First-principles data

r2SCAN+rVV10 gives MgRh2 (space group P6_3/mmc, No. 194) an average volume per atom of 15.6 Å3/atom.

r2SCAN gives SrPdTe (space group P-6m2, No. 187) an average volume per atom of 26.6 Å3/atom.

revPBE0 gives RbK2ReO4 (space group I-4) an average volume per atom of 20.8 Å3/atom.

SevenNet-0 (machine-learned potential) gives TiCo6Sn6 (space group P6/mmm) an average volume per atom of 16.1 Å3/atom.

HSE06 gives Cu2ZnGeS2Te2 (space group P1, No. 1) an average volume per atom of 22.8 Å3/atom.

PBEsol predicts that Ir4CoRu4 (space group Imm2, No. 44) has an average volume per atom of 13.3 Å3/atom.

HSE06 gives GaAl3P3As (space group P3m1, No. 156) an average volume per atom of 21.1 Å3/atom.

PET-MAD-S 1.6 (machine-learned potential) gives Fr2Tl3I5 (space group C2/m, No. 12) an average volume per atom of 50.5 Å3/atom.

PET-OMAD-S (machine-learned potential) predicts that Ba2Mg2BiSbH2 (space group P2_1/m, No. 11) has an average volume per atom of 24.8 Å3/atom.

PBEsol gives Ti5ReMo2 (space group Pmm2, No. 25) an average volume per atom of 15.7 Å3/atom.

r2SCAN gives Sc12SbAsSe10 (space group C2/m, No. 12) an average volume per atom of 20.9 Å3/atom.

PBEsol predicts that LuNi (space group Pnma) has an average volume per atom of 17.9 Å3/atom.

HSE06+D3 predicts that NbS3-I has an average volume per atom of 19.0 Å3/atom.

PBEsol predicts that Hf2CuGe (space group P2_1/m, No. 11) has an average volume per atom of 17.3 Å3/atom.

r2SCAN gives Ba3ZnInGe2 (space group C2/c, No. 15) an average volume per atom of 33.0 Å3/atom.

r2SCAN gives Zr3TiAu4In8 (space group I4/mmm, No. 139) an average volume per atom of 20.3 Å3/atom.